DFT results

[LAK on r2SCAN geometries] amorphous InGaZnO4 generated with a cooling rate of 270 K/ps, Zn atom (bonded to 4 O; 3.12 Å from the defect) at an O vacancy (charge +2; the missing O was bonded to 1 In, 1 Ga and 1 Zn; nearest metals Ga at 1.7 Å, Zn at 2.4 Å, In at 2.9 Å, Zn at 3.1 Å and In at 3.6 Å) (remark: such values missed their lab check; a learned potential made the glass; the structure isn't a minimum in HSE06): ⁶⁷Zn C_Q = 20.8 MHz